Simulation summary

| Crystal | Symmetry | System | Theory | Remark | Result |
|---|---|---|---|---|---|
| AgNiSn2 | P-3m1, no. 164 | (10-10)-oriented surface, thickness t = 10.8 Å | LDA | - | surface energy σ 1.26 J m-2 |
| ordered Ta0.5Nb0.5N | Pmm2, no. 25 | C_N defect (next to 4 Nb and 2 Ta), with 12.5% carbon | PBE | doubtful | average DOS within approximately ±0.4 eV of the Fermi level 0.237 states/eV per atom |